Calculated properties

We ran r²SCAN on the zirconium nickel silicide ZrNiSi (space group P-62m, No. 189) (fixed ZrRuSi cell) and found that its mean distance to the nearest neighbour is 2.586 Å and its mean distance from the Ni site to its 12 nearest neighbours is 2.819 Å. When xenon (space group P6_3/mmc, No. 194) is calculated with HISS+SOC (remark: doubtful: it includes the strain energy of another functional's geometry), the energy relative to the fcc structure is 0.24 meV/atom.